Computed values

short-circuited Mo(110)/Hf0.5Zr0.5O2(001)/Mo(110) capacitor with a polar Pca2_1 film, 8 cation planes thick, ordered alloy, bcc Mo strained to fit the film, abrupt single-domain model, polarization counted from cubic fluorite, with Y in place of all the outermost cations and 1/2 O removed for each outermost cation at its top interface | RPBE on r2SCAN+rVV10 geometries (remark: not checked against measurements) | polarisation-induced change in mean electron barrier Δφn (both interfaces, up state minus down state): -0.95 eV | excess energy of the P↑ state over the P↓ state: -0.47 J/m²
short-circuited W(110)/Hf0.5Zr0.5O2(001)/W(110) capacitor with a polar Pca2_1 film, 8 cation planes thick, ordered alloy, bcc W strained to fit the film, abrupt single-domain model, polarization counted from cubic fluorite, with Ti in place of all the outermost cations at its top interface | LDA on r2SCAN+rVV10 geometries (remark: not checked against measurements) | polarisation-induced change in mean electron barrier Δφn (both interfaces, up state minus down state): -0.06 eV | excess energy of the P↑ state over the P↓ state: -0.60 J/m²